DFT results

With ωB97M(2) with measured sublimation enthalpies, we obtain for the net ALD reaction Mo(CH2CHCHCH2)3 (g) + 3/2 NH3 (g) → Mo (s) + 21/4 C2H4 (g) + 3/2 HCN (g) (remark: the same calculation in ωB97M-V missed its lab check) a 298 K reaction enthalpy of 2.33 eV.